Simulation summary

| formula | system | theory | remark | result |
|---|---|---|---|---|
| surface reaction SiH₃OCH(CH₂N(CH₃)₂)(CH₃)(ads) → SiH₂OCH(CH₂N(CH₃)₂)(CH₃)(ads) + H(ads) on δ-Ni₂Si(100) (Ni termination, b < a < c setting) | - | rev-vdW-DF2 | not checked against measurements | surface reaction energy ΔE, each adsorbate in its own cell -0.07 eV |
| the reaction ScCp2Cl* + AlCl2* → ScCp2* + AlCl3* on Al/Sc-terminated Al3Sc(111) | - | rev-vdW-DF2 | this method puts whole depositions too far uphill | surface reaction energy ΔE, each adsorbate in its own cell 0.22 eV |
| bare Ru(0001) slab | reaction Ta(NtBu)(NMe2)3 → Ta(NMe2)3* + NtBu* (Ta(NtBu)(NMe2)3 = (tert-butylimido)tris(dimethylamido)tantalum), cell footprint 1.01 nm² | rev-vdW-DF2//r2SCAN+rVV10 | not checked against measurements | final-state energy with products adsorbed, relative to reactants at infinite separation -3.16 eV |
| H-transfer step from adsorbed AlHF to the Rh(111) surface, AlHF* → AlF* + H* | - | rev-vdW-DF2 | this method puts whole depositions too far uphill; a bond is so stretched that an adsorbate may be little more than its pieces | surface reaction energy ΔE, each adsorbate in its own cell -0.08 eV |
| the reaction HCHO* → CH2* + O* on Ir(111) | - | rev-vdW-DF2 | not checked against measurements | surface reaction energy ΔE, each adsorbate in its own cell -0.17 eV |
| reaction AlH(iPr-amd)* → AlH* + iPr-amd* on Al/Ni-terminated NiAl(110) | iPr-amd: N,N'-diisopropylacetamidinate | optB88-vdW//rev-vdW-DF2 | this method puts whole depositions too far uphill | surface reaction energy ΔE, each adsorbate in its own cell 0.86 eV |
| the reaction AlHI* → AlI* + H* on Al-terminated θ-CuAl2(001) | - | rev-vdW-DF2 | this method puts whole depositions too far uphill | surface reaction energy ΔE, each adsorbate in its own cell 0.21 eV |
| non-crystalline Si₃N₄ with 4.3 surface NH₂ and 4.3 surface NH per square nanometer | reaction N-H* + Hf(MeCp)2Me(OMe) → N-Hf(MeCp)2(OMe)* + CH4 (Hf(MeCp)2Me(OMe) = methoxo(methyl)bis(methylcyclopentadienyl)hafnium), cell footprint 1.16 nm² | r2SCAN+rVV10 | not checked against measurements; its edge-sharing tetrahedra may be unusually reactive; one patch of a glass that a learned potential made; the slab has a lower form | final-state energy with products adsorbed, relative to reactants at infinite separation -2.12 eV; ΔE, separated reactants → separated products -1.95 eV; ΔE_des (gaseous product) 0.17 eV |
| surface reaction CH₂CHCH(ads) + O(ads) → CH₂CCH(ads) + OH(ads) on Cu(111) | - | rev-vdW-DF2 | not checked against measurements | surface reaction energy ΔE, each adsorbate in its own cell -0.17 eV |
| H/Si₀.₅Ge₀.₅(100)-(2×1) (two H per dimer, one on each atom) | reaction Ge-H* + Ru(tmm)(CO)3 → Ge-Ru(CO)3(tmm·H)* (Ru(tmm)(CO)3 = tricarbonyl(trimethylenemethane)ruthenium), cell footprint 1.22 nm² | optB88-vdW//r2SCAN+rVV10 | not checked against measurements; one random arrangement of the alloy | final-state energy with products adsorbed, relative to reactants at infinite separation -1.21 eV |
| splitting of chemisorbed Al(CH₃)ClF into adsorbed Al(CH₃)F and a chlorine adatom on Al-terminated Al₃Ta(110) | - | rev-vdW-DF2 | this method puts whole depositions too far uphill | surface reaction energy ΔE, each adsorbate in its own cell 0.50 eV |
| Al(C₂H₅)Cl* dissociation into AlCl* and C₂H₅* on the Al/Ir-terminated IrAl(110) surface | - | RPBE//rev-vdW-DF2 | this method puts whole depositions too far uphill | surface reaction energy ΔE, each adsorbate in its own cell -0.18 eV |